Simulation summary

HSE06+BSE predicts that Sr2ZrHfO6 (Fm-3m) has a binding energy of the lowest direct exciton of 0.562 eV and a refractive index at 589 nm with excitons of 2.088.
HSE06+BSE gives Rn (Fm-3m, #225) a binding energy of the lowest direct exciton of 1.140 eV, an energy of the lowest bright exciton of 4.932 eV and a refractive index at 589 nm with excitons of 1.716.
G0W0+BSE gives CaWO4 (I4_1/a, #88) a binding energy of the lowest direct exciton of 1.391 eV, an energy of the lowest bright exciton of 4.979 eV and a refractive index at 589 nm with excitons of 2.030. Experiment gives it a refractive index of 1.92 (scheelite, at 589 nm, mean index).
HSE06+BSE predicts that Yb2FeH6 (Fm-3m, #225) has a binding energy of the lowest direct exciton of 1.573 eV.
HSE06+BSE predicts that GaVO4 (Cmcm, #63) (+0.75% [100] uniaxial strain) has a binding energy of the lowest direct exciton of 1.104 eV, an energy of the lowest bright exciton of 3.946 eV and a refractive index at 589 nm with excitons of 2.153.
HSE06+BSE predicts that Cd2TeSO8 (P-4m2) has a binding energy of the lowest direct exciton of 2.199 eV and an energy of the lowest bright exciton of 2.814 eV.
HSE06+BSE predicts that CS2 (Pnma, #62) has a binding energy of the lowest direct exciton of 2.365 eV and an energy of the lowest bright exciton of 3.365 eV.
HSE06+BSE predicts that BaMgF4 (Cmcm, #63) has a binding energy of the lowest direct exciton of 1.399 eV, an energy of the lowest bright exciton of 7.902 eV and a refractive index at 589 nm with excitons of 1.541. Measurements on BaMgF4 (Cmc21) find a refractive index of 1.4666 (single crystal, at 587.725 nm, middle principal value, 295 K).
HSE06+BSE predicts that InGaWO6 (P-31c, #163) has a binding energy of the lowest direct exciton of 0.651 eV, an energy of the lowest bright exciton of 3.748 eV and a refractive index at 589 nm with excitons of 2.382.
HSE06+BSE predicts that SO2Cl2 (Fdd2) (at 1 GPa) has a binding energy of the lowest direct exciton of 2.836 eV, an energy of the lowest bright exciton of 4.859 eV and a refractive index at 589 nm with excitons of 1.764.
HSE06+BSE predicts that thortveitite (Sc2Si2O7) (C2/m, #12) (under an applied pressure of 2.5 GPa) has a binding energy of the lowest direct exciton of 1.142 eV, an energy of the lowest bright exciton of 5.916 eV and a refractive index at 589 nm with excitons of 1.877. In experiments on Sc2Si2O7 (thortveitite, C2/m) at ambient pressure, the refractive index is 1.756 (single crystal, at 589 nm, least principal value).
HSE06+BSE gives wurtzite BeO (P6_3mc, #186) a binding energy of the lowest direct exciton of 0.666 eV, an energy of the lowest bright exciton of 8.956 eV and a refractive index at 589 nm with excitons of 1.791. In experiments on it, the exciton binding energy is 175 meV (wurtzite) and the refractive index is 1.72 (hexagonal, at 589 nm).